With transition-state theory on optB88-vdW//r2SCAN+rVV10 (no better than guessing on published processes), we obtain for the initial uptake of MoO2Cl2 with no inhibitor on bare NiAl(110) versus amorphous HfO2 with 6.7 OH per nm² (precursor at 10 Pa) (remark: r2SCAN+rVV10 missed its lab check on sticking probabilities; first steps on ideal surfaces, not a film's selectivity; one patch of a glass that a learned potential made; this approach missed its lab check on selectivity; uptake on NiAl(110) may be too high) a lg of the uptake rate on NiAl(110) relative to that on HfO₂, at 250 °C of 0.0 and a lg of the uptake rate on NiAl(110) relative to that on HfO₂, at 400 °C of -0.7.